Computed values

SnSiSe4 (P-3m1) by MACE-MPA-0 (machine-learned potential) -> formation energy from the elements 0.26 eV/atom
Zn5S3Se2 (R3m), ε_[1-100] = -2.4%, uniaxial by PET-OMat-S (machine-learned potential) -> strain energy 3.224 meV per atom, σ_uniaxial (tensile > 0) -1.978 GPa
1:2 ordered perovskite Nb2MgBa3O9, ε_[0001] = -3.6%, uniaxial by PBE0@PBE -> calculated minimum direct band gap 5.396 eV
Cu4MgSn (P-6m2), at 10 GPa by DFT (PBE) -> density of electronic states g(E) within roughly 0.2 eV on either side of the Fermi level 0.157 states/eV per atom
Si2P2O (Cmc21), -2% biaxial strain in the (001) plane by MACE-MPA-0 (machine-learned potential) -> strain energy 6.514 meV per atom, average of the two in-plane principal stresses (tension taken as positive) -2.894 GPa
NbV2IrO8 (Cmmm) by SevenNet-0 (machine-learned potential) (remark: without LO-TO splitting) -> highest optical phonon frequency at Γ 665 cm⁻¹
Ta2Nb3VN6 (P3m1) by AM05 -> calculated band gap 0.00 eV
In3ScN4 (Pm-3m), ε_[111] = +1.2%, uniaxial by SCAN -> calculated band gap 0.23 eV
Li3PTe4 (I-42m) by HSE06@PBE -> calculated band gap 1.50 eV
zincblende SiGe by DFT (PBEsol) -> incompressibility 81 GPa
GeSi3O8 (P2/m), ε_[100] = -1.2%, uniaxial by rev-vdW-DF2 -> calculated band gap 3.80 eV
Be3ZnS2Se2 (R3m) by DFT (PBEsol) -> lattice constant a 3.614 Å, cell length c 35.71 Å, ρ 3.878 g/cm3, average distance from each atom to its closest neighbor 2.165 Å
rocksalt AgF by PBE+D3(BJ) -> ⟨vF⟩ 2.047 10⁵ m/s
RuRe (Pm-3m) by RPBE (remark: doubtful: it includes the strain energy of another functional's geometry) -> energy relative to the P3m1 phase 604.8 meV per atom
4H-SiC (P63mc), started as P63mc by PBE+D3 (remark: doubtful: it includes the strain energy of another functional's geometry) -> formation energy from the elements -0.38 eV/atom [experiment: formation enthalpy = -66.6 kJ/mol, or -0.345 eV/atom (4H)]
SnGeSi12 (R3m) by PET-MAD-S 1.6 (machine-learned potential) -> polycrystalline shear modulus in the Voigt-Reuss-Hill approximation 49.53 GPa, Hill-averaged Young's modulus 123.4 GPa, C11 152.7 GPa, C12 48.13 GPa, C13 38.96 GPa, C33 169.4 GPa